pristine Ir(111), surface Ir atom (bonded to 9 Ir, and to 2 C and Ir of the adsorbate; 0.3 Å above the adsorbate-free surface's top heavy atom) beside intact adsorbed (1,3-cyclohexadiene)(methylcyclopentadienyl)iridium, coverage 0.98 per nm²; RPBE ΔSCF on r2SCAN+rVV10 geometries (remark: its lab check passed, but had no case like this; partly dissociated, with a bond stretched by over 18%); E_B(Ir 4f7/2) (E_F = 0, calibrated to one experimental line): 60.60 eV; Ir 4f7/2 core-level shift with respect to the substrate line: -0.21 eV